Ru (elemental ruthenium) in P6_3/mmc, No. 194, (0001) cleavage with P replacing Ru atoms at the fracture plane, phosphorus sheet concentration 3.95/nm², equivalent to 1 in every 4 primitive planar cells, neutral supercell, split at an interlayer distance of 2.13 Å / DFT-r2SCAN / rigid decohesion energy at an opening of 0.25 Å 0.402 J m-2 / rigid decohesion energy at an opening of 0.45 Å 1.016 J m-2 / rigid decohesion energy at an opening of 0.5 Å 1.180 J m-2 / rigid decohesion energy at an opening of 0.65 Å 1.666 J m-2 / rigid decohesion energy at an opening of 0.9 Å 2.408 J m-2 / rigid decohesion energy at an opening of 1.4 Å 3.499 J m-2
transition state of the gas-phase ligand metathesis of MoO2Cl2 with Si2H6 yielding MoH(O)2Cl and SiH3SiH2Cl, on the singlet potential energy surface / ωB97X-D3(BJ) / length of the Mo-Cl bond being cleaved 2.50 Å / Mayer bond order of the breaking Mo–Cl bond 0.56 / length of the Si-H bond being cleaved 1.74 Å / Mayer bond order of the breaking Si–H bond 0.38 / d(Mo–H) of the forming bond 1.77 Å / Mayer bond index for the forming Mo-H bond 0.52
3-layer WS2 with AbA BaB AbA stacking, anion positions in capital letters, lowest atomic plane first / r2SCAN+rVV10 / interlayer gap d between layers 1 and 2 from the bottom, measured between facing atomic planes 3.132 Å / interlayer gap d between layers 2 and 3 from the bottom, measured between facing atomic planes 3.132 Å
reaction IrCp(CO)2(g) + 1/2 H2(g) → Ir(s) + CpH(g) + 2 CO(g) / CCSD(T) with measured sublimation enthalpies / ΔH_rxn(298 K) 0.96 eV
SiCl4 adsorbed on fluorinated hexagonal La2O3(0001), with 15.0 F per nm², 0.83 intact molecules per nm² / r2SCAN+rVV10 (remark: not checked against measurements; one of several forms of this termination; the surface is metastable, as it has a lower form) / adsorption energy, defined as E(adsorbate/surface) − E(surface) − E(free adsorbate) -0.61 eV
bare NiAl(110), C atom (bonded to 3 F, and to Al of the surface) of intact adsorbed CF3, coverage 1.08 per nm² / r2SCAN+rVV10 (remark: at best metastable, as a reacted form is lower) / C-F bond length (min) 1.36 Å / d_max(C–F) 1.37 Å / carbon–aluminum bond distance to the surface 2.08 Å / z − z(top heavy atom of the adsorbate-free surface) 2.3 Å
clean Cu(111), reaction Hf(OtBu)4 → C16H35HfO4* + H* (by C-H scission; Hf(OtBu)4 = tetrakis(tert-butoxo)hafnium) at a full inhibitor layer of pyridine (bound by pyridine → C5H4N* + ½ H2; 4.7 per nm²), less one molecule per cell,, lateral cell area 1.48 nm², under 10 Pa of gas / transition-state theory on rev-vdW-DF2//r2SCAN+rVV10 (remark: not checked against measurements; with estimated vibrations) / Arrhenius activation energy of the surface reaction starting from the adsorbed state at 250 °C 1.68 eV / log10 of the first-order rate constant for reaction of the adsorbed species, in s⁻¹, at 250 °C -4.6 / base-10 logarithm of the reverse rate coefficient in s⁻¹ at 250 °C 9.8 / log10 of the reaction probability per impingement at T = 250 °C -18.9
transfer of the cyclo-CCHCHCHCH ligand from the Mo adatom of Mo(cyclo-CCHCHCHCH)* to the Mo(111) surface / harmonic transition-state theory on RPBE//rev-vdW-DF2 (remark: the saddle has no imaginary mode on a rigid slab) / log₁₀ of the forward rate constant kf (s⁻¹) at 200 °C 4.6 / log₁₀ of the forward rate constant kf (s⁻¹) at 300 °C 6.0 / log₁₀ of the forward rate constant kf (s⁻¹) at 400 °C 7.0 / log10 of the reverse rate constant in s⁻¹ at 300 °C, per site at unit coverages 7.3
one Ne atom on free-standing monolayer h-BN with a divacancy, at the transition state for passing through / HSE06-D3(BJ) on r2SCAN+rVV10 geometries (remark: bonds of the sheet break open) / computed Γ-point band gap (70-atom sheet supercell) 2.40 eV
bare Ta(110), ordered monolayer of the thiol C4H10S (R-SH → RS* + ½ H2, R = butyl), 4.35 molecules per nm², 1 per cell / r2SCAN+rVV10 on rev-vdW-DF2 geometries (remark: this kind of calculation missed its lab check; such changes were mostly too negative) / work function change upon coating -2.60 eV
TiAl (titanium monoaluminide) in P4/mmm, No. 123, phosphorus diffusing interstitially, ∥ [001], fastest axis / r2SCAN + harmonic transition-state theory (remark: not checked against measurements; run without spin, though r2SCAN would give the crystal moments; most of the impurity would be trapped at vacancies, so a measured diffusivity would be lower) / log₁₀[D(100 °C)/(m² s⁻¹)] -28.5 / log₁₀[D(400 °C)/(m² s⁻¹)] -18.2 / log₁₀[D(800 °C)/(m² s⁻¹)] -13.3 / activation energy for diffusion from the Arrhenius slope at 400 °C 1.72 eV / log10 of the diffusion pre-exponential factor D0 (m²/s) at 400 °C -5.3
Si(110) with a full top-site H termination (one H per top Si atom) after adsorbing 1.6 HF per nm², in-plane supercell area: 1.25 nm2 / r2SCAN+rVV10 (remark: a rebuilt layer, which a real surface needn't reach; from a provisional projection) / avg. ICOHP(Si–Si) of intact backbonds before modification (lifted surface Si bound to 2 added F) -5.58 eV / ICOHP averaged over the remaining back bonds to Si after the modification step, for a lifted surface Si bonded to 2 of the added F atoms -5.78 eV
H2O on a fluorinated bixbyite Y2O3(111) slab with 9.3 surface F per nm², 0.52 intact molecules per nm² / r2SCAN+rVV10 (remark: not checked against measurements; one of several forms of this termination) / adsorption energy, defined as E(adsorbate/surface) − E(surface) − E(free adsorbate) -0.88 eV
Co substituting for Al at the Σ3 (111)[1-10] symmetric tilt grain boundary in CsCl-type RuAl, 6.49 solute atoms/nm² / r2SCAN + Landauer transport (remark: this method missed its lab check on pure metals' clean boundaries; what a magnetic solute adds depends strongly on the functional; may not be converged) / increase in resistance-area product over the clean boundary 0.76 fΩ m² / AR 2.26 fΩ m² / mean electron reflection probability 75.9 % / area-normalized Landauer conductance 0.3352 ×10¹⁵ S/m²
Al (aluminium) in Fm-3m, No. 225, interstitial oxygen atom paired with a substitutional phosphorus atom on the aluminum site, 108-site cell, d_pair = 3.18 Å, 2 host neighbors in common, CN(O–Al) = 4 / DFT-r2SCAN / change in relaxation volume upon pair formation 1.2 Å³ / greatest distance moved by a host atom 0.17 Å / partial charge on oxygen from Bader analysis -1.85 e / closest O-Al contact 1.86 Å / partial charge on phosphorus from Bader analysis -1.96 e / closest P-Al contact 2.57 Å
wurtzite aluminium nitride, Li_{i}, [defect] = 1×10²⁰ cm⁻³, q = +1, ignoring scattering from mobile carriers / HSE06 (partly with r2SCAN force constants) + T-matrix and Boltzmann transport (remark: the same calculation in r2SCAN missed its lab check on dopants that give free carriers; the defect's scattering is probably a little low) / phonon thermal conductivity normal to the c-axis at 300 K 247 W m-1 K-1 / κL ∥ c at 300 K 228 W m-1 K-1